rev-vdW-DF2 predicts that the band of the wag of H bonded to Ru and Si (one mode per cell) at the reacting site after the step Si-H* + Ru(EtCp)(dmpd) → Si-Ru(EtCp)* + Hdmpd (dmpd = 2,4-dimethylpentadienyl) on Si(100)-(2×1):H with one H bonded to each Si of every dimer (slab model with a cell area of 1.2 nm²) (remark: the product may have lower forms) has a harmonic wavenumber of 517 cm^-1.
rev-vdW-DF2 predicts that the band of the O-H stretch of hydrogen-bonded OH bonded to Si (one mode per cell) at the reacting site after the step O-H* + O-Si(nPr)Cl2* → (O)2Si(nPr)Cl* + HCl (earlier: Si(nPr)Cl3 binds at O-H and loses Cl as HCl) on amorphous SiO₂ surface with 4.1 OH groups per nm² (slab model with a cell area of 1.5 nm²) (remark: such values missed their lab check in r2SCAN+rVV10; one small patch, and a learned potential made the glass; the product may have lower forms) has a harmonic wavenumber of 3497 cm^-1.
r²SCAN gives the Mg–Al complex (Mg_Zn–Al_Zn) in zinc oxide (ZnO) (charge +1, Cs symmetry, local vibrational mode: the 9th highest of 9, in a phonon gap) (remark: its lab check passed, but had no case like this) a harmonic wavenumber of 301 cm^-1, a harmonic vibrational wavenumber after ²⁴Mg → ²⁶Mg substitution of the defect Mg atom of 300 cm^-1 and a ¹⁸O-labelled mode wavenumber in the harmonic approximation (label replacing one ¹⁶O at 1.79 Å from the Al of the defect) of 299 cm^-1.
RPBE at r2SCAN's lattice gives the O–La complex (Oᵢ–La_Al) in sapphire (aluminum oxide) (charge 0, C1 symmetry, local vibrational mode: the highest of 2, mainly a stretch of O-O) (remark: its lab check passed, but had no case like this) a harmonic wavenumber of 1037 cm^-1.
r2SCAN+rVV10 predicts that the band of the bend of NH bonded to three Ti (the 3rd highest in wavenumber of 3 such; 11 modes per cell) on TiN(111), with a full layer of NH in the places of the next N (0.9 nm² cell) (remark: such values missed their lab check in r2SCAN+rVV10; an idealized termination) has a harmonic band position averaged over modes with intensities as weights of 510 cm^-1 and a harmonic wavenumber ν̃ of the deuterated analogue (D instead of H) of 354 cm^-1.
r2SCAN+rVV10 predicts that the band of the N-H stretch of hydrogen-bonded NH2 bonded to Hf and Si (the higher in wavenumber of 2 such; one mode per cell) at the reacting site after the step N-HfCl3* + NH3 → N-HfCl2(NH2)* + HCl (earlier: HfCl4 binds at N-H and loses Cl as HCl) on β-Si3N4(0001) with 6.0 NH2 and 6.0 NH per nm² (1.5 nm² cell) (remark: such values missed their lab check in r2SCAN+rVV10; the product may have lower forms) has a harmonic wavenumber of 3365 cm^-1 and a harmonic wavenumber ν̃ of the deuterated analogue (D instead of H) of 2443 cm^-1.
r2SCAN+rVV10 gives a gain peak (mostly the antisymmetric C-H stretch of CH3 bonded to C) in the infrared difference spectrum (after less before, reacting groups only, field normal to the surface, 20 cm-1 line width) of the step ZnEt* → Zn* + Et* (earlier: ZnEt2 dissociates at its bond to Et) on clean Ir(111) (slab model with a cell area of 1.0 nm²) (remark: such values missed their lab check in r2SCAN+rVV10; noisy force constants; the product may have lower forms) a harmonic wavenumber of 3022 cm^-1.
HSE06 at r2SCAN's lattice gives the H–Ti complex (Hᵢ–Ti_Mg) in magnesium oxide (MgO) (charge 0, C3v symmetry, local vibrational mode: the 2nd highest of 2, 2-fold degenerate) a harmonic wavenumber of 1571 cm^-1.
PBEsol predicts that the band of the skeletal bend at C bonded to three C and N (mixed with the skeletal bend at SiH2 bonded to N and O; the 3rd highest in wavenumber of 3 such; one mode per cell) at the reacting site before the step O-SiH2(NHtBu)* + H2O → O-SiH2(OH)* + tBuNH2 (earlier: SiH2(NHtBu)2 binds at O-H and loses NHtBu as tBuNH2) on amorphous InGaZnO4 with 6.9 OH per nm² (1.2 nm² cell) (remark: such values missed their lab check in r2SCAN+rVV10; one small patch, and a learned potential made the glass) has a harmonic wavenumber of 318 cm^-1.
RPBE at r2SCAN's lattice gives the vacancy–B complex (V_O–B_Si) in hafnon (hafnium silicate) (charge +1, Cs symmetry, local vibrational mode: the 2nd highest of 3) (remark: its lab check passed, but had no case like this; may lie within the host's longitudinal optical band) a harmonic wavenumber of 1164 cm^-1.
rev-vdW-DF2 predicts that the band of the wag of NH2 bonded to Al (mixed with the torsion of NH3 bonded to Al; torsion of NH2 bonded to Al; the 4th highest in wavenumber of 4 such; 2 modes per cell) on AlN(0001) covered by 3/4 ML NH₂ + 1/4 ML NH₃ at Al atop sites (slab model with a cell area of 1.0 nm²) (remark: the slab has an unscreened polarization field) has a harmonic band position averaged over modes with intensities as weights of 559 cm^-1.
r2SCAN+rVV10 predicts that the band of the skeletal bend at C bonded to O, two Ru and W (mixed with the skeletal bend at Ru bonded to C, O and 9 Ru; the 3rd highest in wavenumber of 3 such; one mode per cell) at the reacting site before the step W(CO)5* → W(CO)4* + CO* (earlier: W(CO)6 dissociates at its bond to CO) on clean Ru(0001) (slab model with a cell area of 1.0 nm²) (remark: such values missed their lab check in r2SCAN+rVV10) has a harmonic wavenumber of 354 cm^-1.
PBEsol predicts that the band of the Hf-F stretch of F bonded to three Hf (mixed with the skeletal bend at Hf bonded to four F and three O; skeletal bend at Hf bonded to five F and three O; 3 modes per cell) on fluorinated monoclinic HfO2(-111), with 18.3 F per nm² (slab model with a cell area of 1.3 nm²) (remark: such values missed their lab check in r2SCAN+rVV10; less sure, as it couples to atoms that were held) has a harmonic band position averaged over modes with intensities as weights of 341 cm^-1.
PBEsol at r2SCAN's lattice predicts that the N–In complex (N_O–In_Sn) in rutile tin dioxide in P4₂/mnm, no. 136 (charge +4, C1 symmetry, local vibrational mode: the 2nd highest of 4, mainly a stretch of O-N) (remark: its lab check passed, but had no case like this) has a harmonic wavenumber of 1152 cm^-1.
r²SCAN predicts that the H–vacancy complex (Hᵢ–V_As) in aluminum arsenide (AlAs) (charge -1, Cs symmetry, local vibrational mode: the 4th highest of 5, mostly of atoms other than the defect's H, in a phonon gap) (remark: its lab check passed, but had no case like this) has a harmonic wavenumber of 289 cm^-1 and a harmonic vibrational frequency of the deuterated defect (H → D) of 283 cm^-1.
r2SCAN+rVV10 gives the band of the bend of CH bonded to two C and Ru (mixed with the C-C stretch of CH bonded to two C and Ru; the 4th highest in wavenumber of 6 such; 2 modes per cell) at the reacting site after the step RuCp2 → Ru(C5H5)* + C5H5* on bare Al(111) (1.1 nm² cell) (remark: such values missed their lab check in r2SCAN+rVV10; the product may have lower forms) a harmonic band position averaged over modes with intensities as weights of 1011 cm^-1 and a harmonic wavenumber ν̃ of the deuterated analogue (D instead of H) of 775 cm^-1.
r2SCAN+rVV10 gives a gain peak (mostly the Mo-O stretch of O bonded to Mo) in the infrared difference spectrum (after less before, reacting groups only, field normal to the surface, 20 cm-1 line width) of the step MoO2Cl2 → MoO2Cl* + Cl* on adsorbate-free β-Ga₂O₃(010) surface (slab model with a cell area of 1.4 nm²) (remark: such values missed their lab check in r2SCAN+rVV10; other bonds also changed, which the equation doesn't show; the product may have lower forms) a harmonic wavenumber of 1039 cm^-1.
PBEsol predicts that the band of the Mo-O stretch of O bonded to Mo and Rh (one mode per cell) at the reacting site after the step MoO2Cl* → MoO2* + Cl* (earlier: MoO2Cl2 dissociates at its bond to Cl) on bare Rh(111) (1.0 nm² cell) (remark: such values missed their lab check in r2SCAN+rVV10; the product may have lower forms) has a harmonic wavenumber of 767 cm^-1.
r2SCAN+rVV10 predicts that the band of the bend of CH bonded to two C and three Mo (mixed with the bend of CH bonded to two C, Mo and Pt; the 2nd highest in wavenumber of 4 such; one mode per cell) at the reacting site after the step Pt(MeCp)Me3 → Pt(MeCp)Me2* + Me* on clean Mo(110) (slab model with a cell area of 1.1 nm²) (remark: such values missed their lab check in r2SCAN+rVV10; other bonds also changed, which the equation doesn't show; the product may have lower forms) has a harmonic wavenumber of 1080 cm^-1.